{"formula": "alpha-alumina", "case": "C substituting for Al paired with Si substituting for Al, -1 charge state, S = 1/2, symmetry close to C1", "xc": "r2SCAN on HSE06 geometries", "N↑ − N↓ summed over all Al atoms [electrons]": 0.02, "N↑ − N↓ summed over all C atoms [electrons]": 0.71, "N↑ − N↓ summed over all O atoms [electrons]": 0.27, "N↑ − N↓ summed over all Si atoms [electrons]": 0.00}